First-principles data

[PBE] Ag2KS4Ta (I-42m) (remark: doubtful): ⟨ε_∞⟩ = 6.515, direction-averaged n(0) = 2.553
[PBEsol] cubic tricesium antimonide, -1.2% strain applied along the [110] axis (remark: doubtful): ⟨ε_∞⟩ = 8.159, direction-averaged n(0) = 2.856; vs measured: unstrained Cs3Sb (phase not stated): refractive index 1.98 (at 405 nm)
[r2SCAN+D3(BJ)] Sn4Se5S3 (Cm) (remark: doubtful): ⟨ε_∞⟩ = 9.359, direction-averaged n(0) = 3.059
[PBEsol] cinnabar-type HgSe (P3121) (remark: doubtful): ⟨ε_∞⟩ = 13.87, direction-averaged n(0) = 3.725; vs measured: HgSe (F-43m): refractive index 3.46 (at 589 nm); HgSe (cubic, F-43m): electronic permittivity 11